1. Li2ZnGeS2Se2 (#5): r2SCAN volume 21.3 Å³ per atom
2. Mg-Pt-Cu compound Mg2PtCu (#139), lattice fixed to that of Mg2PtPd: rSCAN density of states within about 0.2 eV of the Fermi level 0.322 states/eV per atom, mean Fermi velocity 10.04 10⁵ m/s
3. Mn-Cu-In compound MnCu4In (#216): r²SCAN+rVV10 theoretical band gap 0.00 eV
4. Al4NPSb2 (Pm): HSE06 theoretical band gap 0.00 eV